Computed values

r2SCAN+rVV10 with HSE06 band edges predicts that a hexagonal NbSi₂(0001) contact to cubic Ge(111) (remark: this method failed a lab check: a barrier's change between two metals on one substrate) has an E_c − E_F at the interface of 0.640 eV and an E_F − E_v at the interface of 0.0306 eV. r2SCAN+rVV10 with HSE06 band edges predicts that an Ag(110) contact to 1L-antimonene (remark: this method failed a lab check: a barrier's change between two contacts, against spectra) has an E_c − E_F at the interface of 0.629 eV and an E_F − E_v at the interface of 0.840 eV. r2SCAN+rVV10 with HSE06 band edges predicts that Fm-3m Au(111) on P63/mmc MoS2(0001) (remark: this method failed a lab check: a barrier's change between two metals on one substrate) has an E_c − E_F at the interface of 0.610 eV and an E_F − E_v at the interface of 0.836 eV. In the lab, Au on MoS2 shows a Schottky barrier for electrons of 0.126 eV (exfoliated flake, transmission line measurement). r2SCAN+rVV10 with HSE06 band edges predicts that a hexagonal ZrB₂(101̄1) contact to hexagonal AlN(101̄0), coincidence cell 3 (remark: this method failed a lab check: a barrier's change between two metals on one substrate) has an E_c − E_F at the interface of 2.43 eV and an E_F − E_v at the interface of 3.22 eV.